First-principles data

amorphous In-Zn-O with In:Zn = 2:1, O atom (neighbours Zn at 1.90 Å (which has 4 O), In at 2.05 Å (5 O), In at 2.13 Å (5 O), Zn at 2.46 Å (5 O)), pristine, quenched model 8, 1 eV broadening, energies calibrated against the measured ZnO peak / LAK with a full core hole on r2SCAN geometries (remark: not checked against measurements; a learned potential made the glass) / peak cross-section of the O K-edge absorption (1st of 3 peaks): 0.76 Mb / peak cross-section of the O K-edge absorption (2nd of 3 peaks): 0.83 Mb / peak cross-section of the O K-edge absorption (3rd of 3 peaks): 0.49 Mb
amorphous In-Ga-Zn-O (In:Ga:Zn = 2:3:1), O atom (neighbours In at 2.08 Å (which has 5 O), In at 2.08 Å (6 O), Zn at 2.15 Å (5 O), In at 2.50 Å (5 O); 3.76 Å from the defect) at an O vacancy (charge 0; the missing O was bonded to 3 In and 1 Ga; nearest metals In at 1.7 Å, In at 2.3 Å, Ga at 2.5 Å, Ga at 2.8 Å and In at 2.8 Å), broadened by 1 eV, energy scale aligned to the experimental peak of ZnO / LAK with a full core hole on r2SCAN geometries (remark: not checked against measurements; a learned potential made the glass) / peak cross-section of the O K-edge absorption (1st of 2 peaks): 0.69 Mb / peak cross-section of the O K-edge absorption (2nd of 2 peaks): 0.75 Mb